the O interstitial at the a-SiO2/a-InGaZnO4 interface, structural model 2 (5.2 Å deep in the amorphous InGaZnO4 measured from interface #2, number of bonds: 1 to O for charge +2 e, 1 to Si and 2 to Zn for charge -2 e) was studied in r²SCAN (remark: one site in one model; shallow levels aren't counted; the defect moves or rebonds away from this site; its depth differs with its charge), where its stable defect charge at EF − EV = 0, with EV that of a-InGaZnO4 equals 1 e and its most stable charge state when EF lies at the CBM of a-InGaZnO4 equals -2 e.

Within HSE06 on r²SCAN geometries, an interstitial metal impurity, Ni, in hydrogenated amorphous Si with 10 at.% H (charge state 0, averaged over the lowest-energy site in each cell) (remark: not checked against measurements; a learned potential made the glass; the glass settled further in some cells) is found to have a solution energy with a gas-phase Ni atom as reference of -3.96 eV.

the reaction of adsorbed MoOF4 with adsorbed H to give adsorbed MoOF3 and adsorbed HF on Mo(110) pre-covered with 10.7 H atoms per nm² (surface cell area 1.12 nm²) was studied in harmonic transition-state theory on optB88-vdW//rev-vdW-DF2 (remark: the same calculation in rev-vdW-DF2 missed its lab check on clean surfaces' barriers; the barrier may be too high, as the path starts above the reactants' lowest state; the barrier may be too low, as DFT didn't follow the whole path; may be too fast, as any rise to the separated fragments isn't counted), where its base-10 logarithm of the per-site forward rate constant in s⁻¹ at 200 °C and unit coverages equals -4.3, its base-10 logarithm of the per-site forward rate constant in s⁻¹ at 300 °C and unit coverages equals -1.2 and its base-10 logarithm of the per-site forward rate constant in s⁻¹ at 400 °C and unit coverages equals 1.0.

Within HSE06, an O vacancy with added 2 F near the interface of amorphous HfO2 on amorphous SiO2 (model 2) (1.0 Å into the amorphous HfO2 from interface 1) (remark: one site in one model; not checked against measurements) is found to have a −ΔE for the capture of 2 free F atoms, with q = 0 before and after capture of 12.20 eV and a −ΔE for the capture of 2 free F atoms, EF at the CBM of a-HfO2 of 12.20 eV.

Within r²SCAN, the F dopant at the O site of amorphous Ga-Zn-O with cation ratio Ga:Zn = 2:1 (site-averaged) (remark: a learned potential made the glass; not checked against measurements) is found to have a Fermi level, counted upwards from the conduction band minimum, at which the ion takes two electrons and parts into a neutral O vacancy and a distant ion (charge +1) of 0.37 eV.

7 atomic planes of B1 TaN(111), N-terminated, between CsCl-type RuAl(110) electrodes (stack listed bottom to top, 8:12:8 surface unit cells, maximum strain 3%, twist between close-packed rows of successive crystals 7° then 7°) was studied in GGA-PBEsol (remark: the same calculation in r2SCAN missed its lab check; an idealized interface; a layer is distorted or partly rebuilt; this functional has a lower form; counted to the lower form of the bare face), where its work of adhesion at the bottom RuAl/TaN interface equals 1.29 J/m^2 and its Wad (TaN/upper RuAl) equals 1.27 J/m^2.

Within HSE06, a Cl-on-S substitution complexed with H at an interstitial site in molybdenite (MoS2) (P6_3/mmc) (2H polytype, at the measured lattice, charge -1, Cs symmetry, local vibrational mode: the highest of 4, mainly a stretch of Mo-H) is found to have a harmonic vibrational frequency (72-site supercell, single k-point) of 1307 cm^-1.

A surface Cu atom (bonded to 9 Cu, and to Cl of the adsorbate; level with the adsorbate-free surface's top heavy atom; one of 8 alike) beside the adsorbed product of the step MoCl4* → MoCl3* + Cl* (earlier: MoCl5 dissociates at its bond to Cl) on uncovered (111) face of copper (surface coverage 1.14 nm⁻²) was studied in r²SCAN on r²SCAN+rVV10 geometries (remark: the product may have lower forms), where its Bader atomic charge q(Cu) in the electronic ground state equals 0.15 e, its Bader charge on Cu in the core-hole state, including the charge of the hole equals 0.65 e and its initial-state Cu 2p3/2 CLS range over like atoms (max − min) equals 0.14 eV.

Within PBEsol on r²SCAN geometries, the recoil ejection of HfF3 from the surface of rearranged form of fluorinated monoclinic HfO2(-111), with F, then modified (O replaced by 2 F: 0.8 per nm²) (1.31 nm² cell, 0 K, initial velocity along the outward normal given to the whole HfF3 unit, which is anchored by 3 Hf-F bonds and whose Hf sits 1.07 Å below the top atom) (remark: not checked against measurements) is found to have an unrelaxed binding energy of HfF3 (cost of removal as a neutral unit, all atoms fixed) of 8.61 eV.

A free-standing 0.68 nm thick (11-20) film of Ru (P6_3/mmc) (5 atomic layers thick, top surface covered by an ordered oxygen overlayer at 5 atoms nm⁻², T = 300 K, current ∥ [0001]) was studied in r²SCAN (remark: not checked against measurements; magnetic here, unlike the bulk, perhaps spuriously; functionals differ widely on its moments), where its width-normalized ballistic conductance equals 7.13 G₀/nm, its G_ballistic/A equals 0.815 ×10¹⁵ S/m², its area-normalized ballistic conductance relative to bulk equals 0.485, its conductivity normalised by its bulk value at the same constant τ equals 0.205, its G↑/(G↑ + G↓) in the ballistic limit (↑ = majority spin) equals 50 % and its ballistic conductance normalised by that of the bare film for the same transport direction equals 0.735.

The band of the antisymmetric Si-H stretch of SiH3 bonded to Si (2 modes per cell) at the reacting site after the step SiH3CH3(g) → SiH3* + CH3* (at the two atoms of one dimer (bare Si and bare Si)) on otherwise H-passivated Si(001)-(2×1) surface (cell area 2.4 nm²) was studied in GGA-PBEsol (remark: not checked against measurements; the product may have lower forms; rough, from few k-points), where its infrared band strength per cell, summed over the two in-plane axes equals 200 km/mol.

A C atom (bonded to 2 H, C and Al, and to Zr of the surface) of intact adsorbed AlEt3 on bare m-ZrO2(-111) surface (surface coverage 0.75 nm⁻²) was studied in r²SCAN on r²SCAN+rVV10 geometries, where its Bader atomic charge q(C) in the electronic ground state equals -0.68 e, its Bader charge on C in the core-hole state, including the charge of the hole equals -1.33 e and its Bader electron gain ΔN of the adsorbate in response to core ionization (overestimates the transferred charge) equals 0.18.

Within r²SCAN+rVV10, the reaction Si-O + CH3OH → Si-OCH3 + H-O of one molecule with one Si-O bond in a-Si2N2O (one site picked for a low-lying TS, d(Si–O) = 1.63 Å, ∠Si–O–Si = 122°, attacked Si bound to 3 O + 1 N, leaving O to 2 Si) (remark: not checked against measurements; a learned potential made the glass) is found to have a pre-reactive complex energy relative to the separated reactants (free molecule and empty glass) of -0.70 eV.

Within transition-state theory on RPBE//r²SCAN+rVV10, the reaction O-H* + (O)2GaMe* → (O)3Ga* + CH4 (later ligand exchange; following O-H* + GaMe3 → O-GaMe2* + CH4 and then O-H* + O-GaMe2* → (O)2GaMe* + CH4; the grafted Ga is bonded to two O and one OH of the surface) on hydroxylated α-Al2O3(0001) (15.3 bridging OH nm⁻²) (1.37 nm² supercell) (remark: r2SCAN+rVV10 missed its lab check on barriers) is found to have a log10 of the barrier-crossing rate constant (k in s⁻¹) at 100 °C of -8.1, a log10 of the barrier-crossing rate constant (k in s⁻¹) at 200 °C of -3.6, a log10 of the barrier-crossing rate constant (k in s⁻¹) at 300 °C of -0.7 and a log10 of the barrier-crossing rate constant (k in s⁻¹) at 400 °C of 1.3.

strontium-doped P6₃mc ZnO with 1.39% substitution on the zinc sublattice (5.9×10²⁰ dopant atoms/cm³) (periodic charge-neutral doping, pristine r2SCAN lattice constants, SOC not included) was studied in TASK on r²SCAN geometries (remark: not checked against measurements), where its Ω_cell × rms electron–dopant matrix element Mkk′ for k and k′ 0.40 Å⁻¹ apart at 0.54 eV from the band edge equals 68 eV Å³.

Within PBEsol at r²SCAN's lattice, a Zn-on-Ga substitution complexed with Be at an interstitial site in GaN (defect charge +1, Cs point symmetry) is found to have an average Be–N bond length over 2 bonds to the defect Be of 1.663 Å.

Within ωB97M-V//ωB97X-D3(BJ), the gas-phase oxidative addition Rh(hfac)(CO) + CH4 → RhH(hfac)(CH3)(CO) (hfac: hexafluoroacetylacetonate) is found to have an Eckart tunneling correction factor for the highest transition state at 100 °C of 1, an Eckart tunneling correction factor for the highest transition state at 200 °C of 1, an Eckart tunneling correction factor for the highest transition state at 300 °C of 1 and an Eckart tunneling correction factor for the highest transition state at 400 °C of 1.

Within HSE06-D3(BJ) on r²SCAN+rVV10 geometries, a bilayer of MoSiGeN4 (N-Si-N-Mo-N-Ge-N from the bottom) in AbBcBbA CbBaBbC stacking (anion positions in capital letters, lowest atomic plane first) (remark: not checked against measurements; sensitive to the layer spacing, which this method didn't relax) is found to have an energy relative to AbBcBbA BaAcAaB stacking of 58.80 meV per unit cell.

An In atom (with a share of the trapped electrons; neighbours O at 2.10, 2.17 and 2.23 Å; nearest metal Zn at 2.71 Å; 3.84 Å from the defect) at interstitial H (charge -1; as a hydroxyl; nearest metals Zn at 2.4 Å, Zn at 2.4 Å, Zn at 2.5 Å, In at 2.5 Å and In at 3.1 Å) in amorphous In-Zn oxide (In:Zn = 5:1) was studied in r²SCAN (remark: a learned potential made the glass; metals trap two of the electrons, and in HSE06 such forms are almost never as stable as charge +1; includes a lasting rearrangement of the glass), where its increase in s-electron count within the atomic sphere relative to the same atom without the defect equals 0.13.

the aqueous equilibrium [Hf(H3SiO4)(OH)(H2O)5]²⁺ + H4SiO4 ⇌ [Hf(H3SiO4)2(H2O)6]²⁺ (ligand, in any protonation state: silicate) was studied in r²SCAN-D4/SMD//B3LYP-D4 with 12 explicit outer waters (remark: not checked against measurements, and ωB97M-V/SMD's mean absolute error on binding constants is 2.5 log units), where its log K at 25 °C equals 0.7.

the reaction Rh(C2H4)2(acac)* + O* → Rh(C2H4)2* + CH3C(O)2CHC(CH3)O* on Rh(211) precovered with 7.9 O per nm² (1.78 nm² cell, acac: acetylacetonate) was studied in harmonic transition-state theory on optB88-vdW//rev-vdW-DF2 (remark: the same calculation in rev-vdW-DF2 missed its lab check on clean surfaces' barriers; the surface itself rearranges; the layer rearranges into a higher form than its reference, and a lower one may exist; the barrier may be too high, as the path starts above the reactants' lowest state; only an estimate, as no saddle converged; may be too fast, as any rise to the separated fragments isn't counted), where its base-10 logarithm of the per-site forward rate constant in s⁻¹ at 200 °C and unit coverages equals -19.1, its base-10 logarithm of the per-site forward rate constant in s⁻¹ at 300 °C and unit coverages equals -13.5 and its base-10 logarithm of the per-site forward rate constant in s⁻¹ at 400 °C and unit coverages equals -9.6.

A Fe-on-Ga substitution complexed with a Sn-on-Ga substitution in β-Ga2O3 (ground-state configuration in each charge state) was studied in HSE06 (remark: the supercell may bias an open shell's anisotropy; not checked against measurements), where its formation energy relative to the unstrained crystal at -1.5% hydrostatic volume strain, defect charge 0 equals 183 meV, its formation energy relative to the unstrained crystal at +1.5% hydrostatic volume strain, defect charge 0 equals -180 meV, its formation enthalpy change of the defect in charge state 0 with -2% equibiaxial strain in the (001) plane equals 358 meV, its formation enthalpy change of the defect in charge state 0 with +2% equibiaxial strain in the (001) plane equals -386 meV, its ΔEf (q = 0) at -1% strain under uniaxial stress along [100] equals 31 meV and its ΔEf (q = 0) at +1% strain under uniaxial stress along [100] equals -32 meV.

Within r²SCAN with half a core hole, an O atom (neighbours Zn at 2.08 Å (which has 4 O), In at 2.08 Å (5 O), In at 2.12 Å (4 O), Ga at 2.12 Å (5 O)) in a-InGaZnO4 at a low density of 4.75 g/cm³ (sample 6, generated by quenching, no defect introduced, smeared by 1 eV, energy axis anchored to the peak position measured for ZnO) (remark: such values missed their lab check; a learned potential made the glass) is found to have a rising-edge energy at 0.25 Mb in the O K-edge absorption spectrum of 531.27 eV, an O K-edge absorption centroid position in the 528–548 eV window of 538.69 eV, an energy of the 1st of 3 peaks in the oxygen K-edge X-ray absorption spectrum of 535.4 eV, an absorption peak position E_peak at the O K edge (peak 2 of 3) of 538.5 eV and an energy of the 3rd of 3 absorption maxima at the oxygen K edge of 546.0 eV.

A Zn atom (bonded to 4 O; 2.35 Å from the defect) at interstitial H (charge -1; as a hydroxyl; nearest metals Zn at 2.3 Å, Zn at 2.4 Å, Zn at 2.4 Å, In at 2.7 Å and Zn at 2.8 Å) in amorphous ternary oxide containing indium and zinc in a mole ratio of 1 to 3 was studied in r²SCAN (remark: such values missed their lab check; a learned potential made the glass; it may ionize in a larger cell; metals trap two of the electrons, and in HSE06 such forms are almost never as stable as charge +1; includes a lasting rearrangement of the glass), where its C_Q(⁶⁷Zn) equals 18.6 MHz and its ηQ equals 0.81.